- Ti2WPd (P4/mmm): DFT (r2SCAN) spectral reflectance R(λ) at 450 nm 55 %, spectral reflectance R(λ) at 550 nm 63 %, spectral reflectance R(λ) at 633 nm 63 %, spectral reflectance R(λ) at 650 nm 64 %
- orthorhombic Sc2Nb3Si4 (Pnma): DFT (r2SCAN) per-atom electron population of the occupied Sc(3d) states 1.9, EF-referenced center of mass of the occupied Sc 3d partial DOS -1.85 eV, per-atom electron population of the occupied Nb(4d) states 4.5, EF-referenced center of mass of the occupied Nb 4d partial DOS -2.24 eV, per-atom electron population of the occupied Si(3p) states 2.9, EF-referenced center of mass of the occupied Si 3p partial DOS -3.12 eV
- monoclinic Ag3HgBr2F6 (C2/m): DFT (r2SCAN) electron effective mass at 21° from [101] 0.50 m₀, me* along b 1.1 m₀, electron effective mass at 23° from [10−1] 17 m₀
- orthorhombic Ba2GaTiTe5 (Cmc21): r²SCAN+rVV10 m*h,a 1.3 m₀, hole mass parallel to the c-axis 32 m₀
- monoclinic ordered Y3AsTe0.5S1.5 (C2/m): DFT (r2SCAN) L* 49, colour parameter a* 5, CIELAB yellow-blue coordinate b* -6, C* 8
- orthorhombic Y2In5Ge (Pmmm): DFT (r2SCAN) Bader volume averaged over Y sites 16.9 Å3, Bader volume averaged over In sites 26.2 Å3, Bader volume averaged over Ge sites 25.7 Å3
- Cs2MnAuS4 (Amm2): r²SCAN+rVV10 energy above the convex hull 85 meV atom⁻¹, E_coh per atom 3.53 eV/atom, ρ_calc 3.66 g cm⁻³, ΔEf with SOC -0.891 eV/atom
- monoclinic Ba4AgAu3 (Pm): DFT (r2SCAN) C11 44.0 GPa, C12 27.0 GPa, C13 17.6 GPa, C22 47.4 GPa, C23 29.5 GPa, C33 44.9 GPa
- tetragonal C4H6AgN3 (I-42d): r²SCAN+rVV10 Bader volume averaged over Ag sites 23.9 Å3, Bader volume averaged over C sites 8.3 Å3, Bader volume averaged over N sites 13.1 Å3, Bader volume averaged over H sites 6.5 Å3
- VSF3 (P21/c): r²SCAN+U shifted to the HSE06 gap computed offset of the absorption onset above the band gap 0.00 eV, optical absorption edge at 10 μm⁻¹ (direct transitions only) 2.13 eV, α_direct at λ = 589 nm 4.3 per μm, theoretical maximum power conversion efficiency of a 0.5 μm thick solar cell from direct absorption 17.6 %
- tetragonal Y5Ir2Zn (I4/mcm): DFT (r2SCAN) σ_abs/V for a small spherical nanoparticle in water at λ = 400–700 nm 20 μm²/μm³, σ_abs/V for a small spherical nanoparticle in water at λ = 700–1350 nm 4.9 μm²/μm³
- C14H16N10O8S2 (P-1): r²SCAN + spin-orbit coupling band gap Eg including spin-orbit coupling (r2SCAN) 2.16 eV
- cubic Nb6GaSb (Pm-3): DFT (r2SCAN) electric field gradient (EFG) Vzz at niobium nuclei 7.12 ×10²¹ V/m², asymmetry parameter of the electric field gradient at Nb 0.36, magnitude of CQ(Nb) 55.1 MHz, highest ν_NQR(Nb) 9.08 MHz, electric field gradient (EFG) Vzz at gallium nuclei 0.00 ×10²¹ V/m², electric field gradient (EFG) Vzz at antimony nuclei 0.00 ×10²¹ V/m²
- triclinic ReF7 (rhenium heptafluoride) (P-1): r²SCAN+rVV10 conduction-band effective mass at 3° to the b direction 5.3 m₀, electron effective mass at 22° from [11−1] 15 m₀, electron effective mass at 18° from [101] 26 m₀
- Sc3NiPt2Sn3 (P-62m): DFT (r2SCAN) maximum ρλ over the transport axes 130 ×10⁻¹⁶ Ω m²
- monoclinic C10H15Br2Cl3O (P21): r²SCAN+rVV10 electric field gradient (EFG) Vzz at oxygen nuclei -17.4 ×10²¹ V/m², asymmetry parameter of the electric field gradient at O 0.93, magnitude of CQ(O) 10.8 MHz, highest ν_NQR(O) 2.89 MHz
- rhombohedral ordered Mg0.5Hg0.5I (R-3m): hybrid DFT (HSE06) computed Eg (direct) 3.46 eV, computed band gap including spin-orbit coupling 3.06 eV, computed minimum vertical band gap in the presence of SOC 3.40 eV
- Rb2Li2HfSe4 (C2/m): r²SCAN+rVV10 shifted to the HSE06 gap n (E ∥ c, λ = 589 nm) 2.43, refractive index n at 589 nm for polarisation normal to (100) 2.56, index of refraction for b-polarized light (589 nm) 2.90
- orthorhombic Mg(N3)2·6H2O (Fmmm): r²SCAN+rVV10 electric field gradient (EFG) Vzz at magnesium nuclei -0.51 ×10²¹ V/m², asymmetry parameter of the electric field gradient at Mg 0.16, magnitude of CQ(Mg) 2.47 MHz, highest ν_NQR(Mg) 0.738 MHz
- orthorhombic Pd6Ag5As (Immm): DFT (r2SCAN) Bader volume averaged over Pd sites 16.3 Å3, Bader volume averaged over Ag sites 16.0 Å3, Bader volume averaged over As sites 13.9 Å3
- monoclinic CrI3 (chromium triiodide) (C2/m): r²SCAN+U+rVV10 average Bader charge of Cr 1.24 e, average Bader charge of I -0.41 e
- monoclinic VSb(SeO3)4 (P21/c): DFT (r2SCAN) local magnetic moment on V 1.51 Bohr magnetons
- monoclinic Rb4KReO6 (C2/m): DFT (r2SCAN) electric field gradient (EFG) Vzz at potassium nuclei -7.26 ×10²¹ V/m², asymmetry parameter of the electric field gradient at K 0.70, magnitude of CQ(K) 10.6 MHz, highest ν_NQR(K) 5.71 MHz, electric field gradient (EFG) Vzz at rhenium nuclei -4.57 ×10²¹ V/m², asymmetry parameter of the electric field gradient at Re 0.49
- CdTl2GePo4 (I-42m): r²SCAN+rVV10 Fermi-level DOS including spin-orbit effects 0.03 per eV per atom